Computed values

With PBEsol ΔSCF on HSE06 geometries, we obtain for an O atom (bonded to 2 Si at 1.67 to 1.68 Å and 1 In at 2.34 Å; 5.4 Å from the defect's centre; 2.9 Å into the amorphous SiO2 from the interface) at an O vacancy (charge +2; 1.3 Å into the amorphous InGaZnO4 from the interface) in a stack of a-SiO₂ on a-InGaZnO₄ (remark: atoms' shifts narrowly missed their lab check; one small model of the interface; includes a wider rearrangement of the stack; atoms move off their sites; includes this model's interface dipole; not converged with the cell's size) an O 1s binding energy shift relative to the average inside the defect-free amorphous InGaZnO₄ of 2.54 eV and an initial-state contribution to the O 1s core-level shift relative to the mean line position inside defect-free amorphous InGaZnO₄ of 1.14 eV.
With LAK ΔSCF on r2SCAN geometries, we obtain for an O atom (neighbours In at 2.14 Å (which has 5 O), In at 2.19 Å (6 O), In at 2.23 Å (6 O), In at 2.26 Å (6 O); 2.36 Å from the defect) at an O vacancy (charge +2; the missing O was bonded to 2 In and 1 Ga; nearest metals In at 2.1 Å, Ga at 2.5 Å, In at 2.6 Å, In at 3.2 Å and In at 3.3 Å) in a-In-Ga-O (cation ratio In:Ga = 1:1) (remark: not checked against measurements; a learned potential made the glass; includes a lasting rearrangement of the glass; without the cell's charged background, about 0.2 eV higher per unit of positive charge) a ΔE_B(O 1s) with respect to the pristine-film O average of 0.43 eV.
Calculations on F on O's site next to Mg on Si's site in alpha-quartz SiO2 (P3221) (charge -1, atom: O with 1 Si at 1.56 Å and 1 Mg at 1.86 Å, 1.9 Å from the defect) with HSE06 ΔSCF on r2SCAN geometries (remark: such values missed their lab check) yield an O 1s core-level shift (CLS) referenced to the ideal bulk crystal of -3.32 eV.
Calculations on F on O's site next to Si on Zr's site in monoclinic ZrO2 (P21/c) (charge +1, on the O site with 3 Zr at 2.05 to 2.16 Å, atom: O with 1 Si at 1.78 Å and 3 Zr at 2.23 to 2.78 Å, 1.8 Å from the defect) with r2SCAN ΔSCF (remark: such values missed their lab check) yield an O 1s binding energy shift with respect to the corresponding site in the pristine bulk of 0.28 eV, an O 1s BE shift referenced to the mean over O sites in the pristine host of 0.51 eV, an initial-state contribution to the O 1s core-level shift relative to the same site in the perfect crystal of 0.14 eV and a screening contribution to the O 1s binding-energy shift with respect to the corresponding site in the pristine crystal of 0.14 eV.